Calculated properties

DFT (PBEsol) gives Ti₂Cr₂C₃(101̄1) surface in R3̄m (7.6 Å thick layer) a net magnetic moment μ of 0.2 μB per atom.